Computed values

* InGa3Al2N6 (C222), -3% biaxial strain in the (001) plane: PET-OMAD-S (machine-learned potential) energy relative to the unstrained cell 16.49 meV/atom, mean in-plane stress, positive in tension -7.781 GPa
* Fe2CoNiGe8 (No. 71), -1.6% isotropic strain within the (010) plane: SevenNet-0 (machine-learned potential) energy relative to the unstrained cell 5.485 meV/atom, mean in-plane stress, positive in tension -3.314 GPa
* Ti4AlN3 MAX phase, strained +5.4% in shear between [1-100] and [11-20]: MACE-MPA-0 (machine-learned potential) energy relative to the unstrained cell 14.22 meV/atom, shear stress 7.424 GPa
* HfZr5C3N3 (No. 8), -2.4% isotropic strain within the (001) plane: PET-MAD-S 1.6 (machine-learned potential) energy relative to the unstrained cell 22.09 meV/atom, mean in-plane stress, positive in tension -12.31 GPa